First-principles data

DFT (r2SCAN) predicts that O-site N in amorphous In-Ga mixed oxide ([In]:[Ga] = 1:1) (charge +1, as N bonded to an O, with O bonded to Ga at 1.99 Å, and N bonded to Ga at 1.91 Å, Ga at 1.92 Å, In at 2.28 Å) (remark: a learned potential made the glass) has an O–N bond distance of 1.481 Å, a highest harmonic wavenumber of the defect with the host atoms frozen of 837 1/cm, a Bader charge of that O of -0.84 e and a Bader charge of that N of -0.94 e.